Simulation summary

| Formula | Space group | Case | Method | Remark | Result |
|---|---|---|---|---|---|
| pristine aluminum (111) substrate | - | Ni atom (in C3NiO3; bonded to 3 C, and to 3 Al of the surface) of the adsorbed product of the step Ni(CO)4 → Ni(CO)3* + CO*, θ = 0.91 nm⁻² | r2SCAN on r2SCAN+rVV10 geometries | the product may have lower forms | net Bader charge of the nickel atom in the ground state -0.23 e; Bader charge on core-ionised Ni, counting the hole's positive charge 0.14 e; adsorbate Bader electron gain in the core-hole state (overstates charge transfer) 0.53 |
| interstitially incorporated Ni in amorphous Y2Si2O7 | - | in charge state +1, mean value across supercells | r²SCAN | a learned potential made the glass | Ni Bader charge, transition-state configuration of migration 0.70 e; net spin moment at the migration saddle point 1 μB; distance between Ni and the closest neighboring atom in the activated state of migration 1.92 Å; strain energy of the amorphous host at the migration saddle point 1.19 eV |
| interstitially incorporated Ni in amorphous Si2N2O | - | in charge state 0, mean value across supercells | r²SCAN | a learned potential made the glass | Ni Bader charge, transition-state configuration of migration 0.23 e; net spin moment at the migration saddle point 0.0 μB; distance between Ni and the closest neighboring atom in the activated state of migration 1.94 Å; strain energy of the amorphous host at the migration saddle point 0.87 eV |
| IrSi | #62 | Ni_i diffusion, b is the shortest and c the longest lattice vector | r²SCAN | - | net atomic charge of Ni from Bader analysis, lowest-energy state -0.62 e; Ni magnetic moment in the lowest-energy configuration 0 μB; relaxation volume in the lowest-energy state 9.8 Å3; minimum Ni-Si distance in the ground state 2.16 Å; minimum Ni-Ir distance in the ground state 2.54 Å |
| TaN | #189 | nickel diffusing by the vacancy mechanism, on the Ta sublattice, in a pair with one Ta vacancy | r²SCAN | - | net atomic charge of Ni from Bader analysis, lowest-energy state 0.42 e; Ni magnetic moment in the lowest-energy configuration 1.07 μB; relaxation volume in the lowest-energy state -5.6 Å3; minimum Ni-N distance in the ground state 2.04 Å; minimum Ni-Ta distance in the ground state 2.55 Å |
| IrAl | Pm-3m | Ni on Ir's site | r²SCAN | - | Ni Bader charge -1.05 e; magnetic moment on the Ni atom 0.36 μB; defect relaxation volume -2.7 Å3; shortest nickel-aluminum distance 2.52 Å; shortest nickel-iridium distance 3.01 Å |
| interstitially incorporated Ni in amorphous Si4O5N2 | - | in charge state 0, mean value across supercells | r²SCAN | a learned potential made the glass | Ni Bader charge, initial configuration of migration 0.13 e; total magnetic moment in the initial state of migration 0.0 μB; d_min(Ni–X), X = any atom, migration initial state 1.84 Å; distortion energy of the amorphous matrix in the initial state of migration 2.10 eV |
| clean NiSi(010) slab (Miller indices referred to the Pnma cell with b shortest) | - | surface Ni atom (bonded to 4 Si, and to Zr of the adsorbate; level with the adsorbate-free surface's top heavy atom) beside intact adsorbed ZrCp(NMe2)3, θ = 0.44 nm⁻² | r2SCAN on r2SCAN+rVV10 geometries | the thin slab distorts; the surface is metastable, as it has a lower form; partly dissociated, with a bond stretched by over 18% | net Bader charge of the nickel atom in the ground state -0.60 e; Bader charge on core-ionised Ni, counting the hole's positive charge -0.20 e |